First-principles data

| Compound | Symmetry | Case | Functional | D(E) averaged from about 0.2 eV below to about 0.2 eV above E_F [states/eV per atom] |
|---|---|---|---|---|
| Au4La | #139 | (001) slab, thickness t = 7.2 Å | HISS | 0.349 |
| AlHf4Ni | #124 | (101) slab, thickness t = 8.1 Å | DFT (PBEsol) | 1.080 |